Simulation summary

Formula  System  Method  Remark  Result
HCO adsorbed on Mo(110) precovered with 1.7 PhEt per nm²  1.75 nm² cell, PhEt: ethylbenzene  rev-vdW-DF2  the search may have missed a lower arrangement of the layer  smallest bond length between C of the adsorbate and Mo of the surface 2.14 angstrom; smallest bond length between O of the adsorbate and Mo of the surface 2.08 angstrom; r(C–H) within the adsorbate 1.10 angstrom; r(C–O) within the adsorbate 1.43 angstrom
surface-bound HCN on (001)-oriented, Mo/N-terminated beta-phase Mo2N  -  rev-vdW-DF2  -  smallest bond length between C of the adsorbate and Mo of the surface 2.11 angstrom; smallest bond length between N of the adsorbate and Mo of the surface 2.05 angstrom; r(C–H) within the adsorbate 1.13 angstrom; r(C–N) within the adsorbate 1.36 angstrom
cyclo[CH2CH2CHCHCH](ads) on Mo3Si(110), Si-terminated  -  rev-vdW-DF2  -  smallest bond length between C of the adsorbate and Mo of the surface 2.66 angstrom; smallest bond length between C of the adsorbate and Si of the surface 1.95 angstrom; maximum C–C bond distance in the adsorbate 1.55 angstrom
CO adsorbed on the silicon-terminated (112) face of tetragonal MoSi2 already covered with 12.1 oxygen atoms per square nanometer  simulation cell of 1.24 nm² in the surface plane  rev-vdW-DF2  the surface itself rearranges; the layer has a lower arrangement that the search missed; may include a further rebuilding of the surface  smallest bond length between C of the adsorbate and Mo of the surface 2.02 angstrom; r(C–O) within the adsorbate 1.16 angstrom